Calculated properties

Mg6 Pt5 Rh1 (Cmmm) / r²SCAN / mean atomic volume: 15.3 Å^3/atom
MoSi (Pnma) / r²SCAN / mean atomic volume: 14.0 Å^3/atom
Ac2 Ir1 O6 (P21/c) / r²SCAN / mean atomic volume: 15.8 Å^3/atom
Ag1 F5 Mn1 (C2/c) / r²SCAN+U / mean atomic volume: 13.9 Å^3/atom